Calculated properties

## MnNi₇ in Fm-3m, at 16 GPa
LDA results
net moment: 0.8 μB per atom

## Cu₂MnGeS₂Te₂ in C2
LDA results
net moment: 0.6 μB per atom

## FeTi2Si2 in C2/m, -3% biaxial strain in the (001) plane
mBEEF results
volume: 13 Å³ per atom

## SrPbF₆ (strontium hexafluoroplumbate) in R-3, at the lattice parameters of SrSnF₆
r²SCANh results
computed smallest direct gap: 5.582 eV

## LaMo₂SiGeC in P4mm
WC results
remark: doubtful: it includes the strain energy of another functional's geometry
energy of formation: -0.5 eV per atom

## Fe₄Ir₂GaGe in P-4m2
vdW-DF-cx results
density of states within about 0.2 eV of the Fermi level: 0.558 states/eV per atom
spin polarisation near the Fermi level: -27.28 %
largest spin moment on one atom: 2.766 μB

## Pt₂Ni₂GeSi in P4mm
HSE06 results
energy of formation: -0.6 eV per atom

## Ti₃AuIn₂ in P4/mmm, biaxially strained by +1.5% in the (001) plane
r²SCAN results
computed band gap: 0.0 eV

## C₂₆H₁₂F₆P₂S₄ in P-1
PET-MAD-S 1.6+D3(BJ) (machine-learned potential) results
shear modulus (Hill average): 4.70 GPa
Young's modulus (Hill average): 12.37 GPa
Poisson's ratio (Hill average): 0.316

## CoAg₄Cu₃ in P3m1, biaxially strained by +0.75% in the (10-10) plane
MACE-MPA-0 (machine-learned potential) results
volume: 15 Å³ per atom

## Y2ZrCu6 in P6/mmm
LDA results
remark: doubtful: it includes the strain energy of another functional's geometry
energy of formation: -0.2 eV per atom

## fergusonite gadolinium niobate
MS-B86bl results
remark: doubtful: it includes the strain energy of another functional's geometry
energy of formation: -3.0 eV per atom

## Ti₂AlN MAX phase, biaxially strained by +1.5% in the (11-20) plane
r²SCAN results
strain normal to the (11-20) plane: -0.685 %

## Ga6P2AsSb3 in P3m1
vdW-DF-C09 results
energy of formation: -0.2 eV per atom

## Sr2CuMn3P4 in P-4m2
HSE06 results
density of states within about 0.2 eV of the Fermi level: 0.139 states/eV per atom
spin polarisation near the Fermi level: -17.13 %
largest spin moment on one atom: 4.369 μB

## K₂CaPbI₆ in Fm-3m
HSE06 results
lattice constant a: 12.51 Å
density: 3.685 g/cm³
mean distance to the nearest neighbour: 3.363 Å